First-principles data

| compound | case | method | remark | passivation reaction energy (exothermic negative), exchanging atoms with H2 and O2 gas molecules, Fermi level at mid-gap of In0.5Ga0.5As [eV] | passivation reaction energy (negative if exothermic) from H2O (Fermi level at mid-gap of In0.5Ga0.5As) [eV] |
|---|---|---|---|---|---|
| regular As-As bond with added H and OH near the interface of Al2O3 on As-terminated In0.5Ga0.5As(001) | 1.2 Å beneath the top (001) surface of In0.5Ga0.5As, As-terminated, in contact with Al2O3, interface 1 | r²SCAN | one site in one model; a lower structure may be missing; includes a wider rearrangement of the stack; not checked against measurements | -3.80 | -1.32 |